ordered Ga0.875Al0.125P in P-4m2
functional: PBEsol+D3(BJ)
average electron effective mass: 0.32 m_0

Sn4ZrSe10 (tin zirconium selenide) in P-3m1
functional: PBE+D3(BJ)
remark: doubtful: the gap is so narrow that the bands may be inverted
average electron effective mass: 0.38 m_0

K3LaI6 (potassium lanthanum iodide) in Fm-3m, on the lattice of K3LaBr6
functional: r2SCAN
average electron effective mass: 0.74 m_0

Sr2AlVO6 (strontium aluminum vanadium oxide) in Fm-3m
functional: TPSS
average electron effective mass: 1.23 m_0

rutile NiF2, +0.8% biaxial strain in the (001) plane
functional: r2SCAN
average electron effective mass: 2.19 m_0

MoSeTe in P6_3mc
functional: rev-vdW-DF2
average electron effective mass: 0.53 m_0

LiNaTa2O6 (lithium sodium tantalum oxide) in R3
functional: r2SCAN
average electron effective mass: 0.92 m_0

Zn3S2Se in I-4m2, -0.5% biaxial strain in the (001) plane
functional: r2SCAN
average electron effective mass: 0.17 m_0

ordered GaSe0.25S0.75 in P3m1, +1% biaxial strain in the (0001) plane
functional: PBEsol+D3
remark: doubtful
average electron effective mass: 0.16 m_0

ordered Ge0.5Si2.5N4 in I-4
functional: r2SCAN
average electron effective mass: 0.67 m_0

K2ClF in P4/mmm
functional: PBE
average electron effective mass: 0.51 m_0

ScGaAlN3 (scandium gallium aluminum nitride) in I4mm, -1% biaxial strain in the (001) plane
functional: revPBE
remark: doubtful
average electron effective mass: 0.28 m_0

Li3TaSe2Te2 in F-43m
functional: PBE
remark: doubtful
average electron effective mass: 1.65 m_0

Bi2InSbS6 in R3m
functional: r²SCAN+rVV10
average electron effective mass: 0.24 m_0

ordered Hf0.25Ti0.75O2 in P2/m, -0.5% biaxial strain in the (100) plane
functional: PBE+U
remark: doubtful
average electron effective mass: 0.83 m_0

In2Ga2SSe3 in P3m1, -2% biaxial strain in the (0001) plane
functional: vdW-DF
average electron effective mass: 0.13 m_0

cubic perovskite CsCdF3
functional: r2SCAN
average electron effective mass: 0.42 m_0

Ca2TeSeO6 in Pm
functional: PBEsol
average electron effective mass: 1.67 m_0

CdZnSn2O6 (cadmium zinc tin oxide) in R3
functional: r2SCAN
average electron effective mass: 0.21 m_0

GeBiSb3S7 in P3m1
functional: rVV10
average electron effective mass: 0.21 m_0

K2CdF2Br2 in P4/mmm, on the lattice of K2CdF2I2
functional: rev-vdW-DF2
average electron effective mass: 0.47 m_0

WMo3S3Se5 in P3m1
functional: r2SCAN
average electron effective mass: 0.60 m_0

BaSrZr2O6 (barium strontium zirconium oxide) in Pmm2
functional: r2SCAN
average electron effective mass: 0.59 m_0

γ-Y2Si2O7, -1.5% biaxial strain in the (001) plane
functional: PBEsol
average electron effective mass: 0.52 m_0